DFT results

Task: estimate the r2SCAN result for phosphorus replacing ruthenium in Al2 Ru1 (space group #70) (substituted fraction x = 1/8).
Answer: lattice constant a 4.661 Å, lattice constant b 8.030 Å, lattice constant c 8.960 Å, mean distance from the doped site to its 10 nearest neighbours 2.667 Å and change in volume per atom 1.666 %

Q: What does r2SCAN give for Cd substituting for Mg in half-Heusler MgNiSb (space group F-43m) (1 in 8)?
A: The lattice constant a is 6.049 Å, the mean distance from the doped site to its 4 nearest neighbours is 2.631 Å and the change in volume per atom is 0.772 %.

Q: What does r2SCAN give for Cr1 Ta4 (space group #87)?
A: The lattice constant a is 7.279 Å, the lattice constant c is 3.169 Å, the density is 15.34 g/cm³, the mean distance to the nearest neighbour is 2.690 Å and the shortest distance between two atoms is 2.690 Å.

Task: estimate the r2SCAN result for ordered In0.875Ga0.125P0.5As0.5 (space group #25).
Answer: lattice constant a 8.408 Å, lattice constant b 8.425 Å and lattice constant c 5.946 Å

Task: estimate the r2SCAN result for Pd3 Te8 (space group #148).
Answer: lattice constant a 9.505 Å and lattice constant c 10.80 Å

Task: estimate the HSE06 result for chromium replacing calcium in Ca1 F2 (space group #225) (substituted fraction x = 1/8).
Answer: lattice constant a 5.453 Å, mean distance from the doped site to its 8 nearest neighbours 2.318 Å and change in volume per atom -0.947 %

Q: What does r2SCAN give for ordered Ti2Ga0.5Al0.5N (space group #187)?
A: The lattice constant a is 2.988 Å, the lattice constant c is 13.43 Å, the density is 5.058 g/cm³, the mean distance to the nearest neighbour is 2.256 Å and the shortest distance between two atoms is 2.075 Å.

Task: estimate the r2SCAN result for manganese replacing lithium (site 1 of 2) in F6 Li2 Pb1 (space group #146) (substituted fraction x = 1/8).
Answer: lattice constant a 5.257 Å, lattice constant c 14.38 Å, mean distance from the doped site to its 6 nearest neighbours 1.979 Å and change in volume per atom 3.322 %

Task: estimate the r2SCAN result for zinc replacing gallium in Ga1 Mo1 Ti1 (space group #107) (substituted fraction x = 1/9).
Answer: lattice constant a 3.297 Å, lattice constant c 8.542 Å, mean distance from the doped site to its 10 nearest neighbours 2.779 Å and change in volume per atom -0.137 %

Task: estimate the r2SCAN result for Ge3 La1 Ru1 (space group #107).
Answer: lattice constant a 4.435 Å, lattice constant c 10.14 Å, density 7.621 g/cm³, mean distance to the nearest neighbour 2.569 Å and shortest distance between two atoms 2.372 Å

Q: What does r2SCAN give for gallium replacing aluminum (13-fold site) in Al4 Ir2 La1 Pd1 (space group #166) (substituted fraction x = 1/16)?
A: The lattice constant a is 4.237 Å, the lattice constant c is 27.25 Å, the mean distance from the doped site to its 13 nearest neighbours is 2.797 Å and the change in volume per atom is 0.074 %.

Q: What does r2SCAN give for Mn substituting for Pt (site 2 of 2) in CoPt3Ni4 (space group P4/mmm) (16.7% Mn)?
A: The lattice constant a is 2.652 Å, the lattice constant c is 14.15 Å, the mean distance from the doped site to its 12 nearest neighbours is 2.630 Å and the change in volume per atom is -0.776 %.

Q: What does PBEsol give for niobium replacing uranium in Cs2 O4 U1 (space group #139) (substituted fraction x = 1/5)?
A: The lattice constant a is 4.310 Å, the lattice constant c is 14.89 Å, the mean distance from the doped site to its 2 nearest neighbours is 1.932 Å and the change in volume per atom is -2.361 %.

Q: What does r2SCAN give for lithium replacing gold in Au4 Sn1 Sr1 (space group #216) (substituted fraction x = 1/16)?
A: The lattice constant a is 7.998 Å, the mean distance from the doped site to its 6 nearest neighbours is 2.642 Å and the change in volume per atom is -0.917 %.

Q: What does r2SCAN give for Bi substituting for Si in Ti2SiN (space group P63/mmc) (1 in 8)?
A: The lattice constant a is 3.011 Å, the lattice constant c is 12.84 Å, the mean distance from the doped site to its 12 nearest neighbours is 2.891 Å and the change in volume per atom is 3.116 %.

Q: What does r2SCAN give for Au1 Mg4 Pd1 Pt2 (space group #166)?
A: The lattice constant a is 4.490 Å and the lattice constant c is 22.00 Å.